Simulation summary

compound	case	functional	remark	result
F⁻-induced Zr–O bond scission in the ZrO2 model cluster Zr(OH)3-OZr(OH)3 in water	1 further explicit water, etchant at 1 mol/L, a path on which the metal first binds the new group	PBE0-D3(BJ)/SMD//B3LYP-D4	this method missed its lab check; the metal has fewer neighbors than in many solids, so may react far more easily than its film; the metal may hold too few waters; with so few waters the barrier may be far off; ωB97M-V's barriers on metals are below measured ones; forms with a further bridge, which can be much lower, were left out	largest free energy barrier at 25 °C measured from the reactants or any preceding minimum 58.5 kJ mol⁻¹; log10 k (Eyring, per bond, k in s⁻¹, 25 °C, 1 M etchant) 2.5
the aqueous oxidation of the Si-Si bond of SiH(OH)-Si on an edge of a ten-atom cage cut from silicon and capped with H, as on a (100) face (a cluster model of silicon) by H2O2 with HCl	3 further explicit waters, etchant at 1 mol/L, its parts already together, multistep oxidation	r2SCAN-D4/SMD//B3LYP-D4	this method missed its lab check	largest free energy barrier at 25 °C measured from the reactants or any preceding minimum 74.5 kJ mol⁻¹; common logarithm of the transition-state theory (TST) rate per bond per second with 1 molar pre-associated etchant at 25 °C -0.3